hexagonal LaCl3, -3% biaxial strain in the (0001) plane; PBEsol; lattice parameter a 7.204 Å; c-axis lattice parameter 4.425 Å; density 4.095 g/cm³; mean nearest-neighbour distance 2.861 Å; shortest center-to-vertex distance in the Cl coordination polyhedron 2.861 Å; maximum first-shell Cl–neighbour separation r_max 2.934 Å; vs experiment: unstrained LaCl3 (P63/m): a = 7.483, c = 4.375 Å, density = 3.858 g/cm³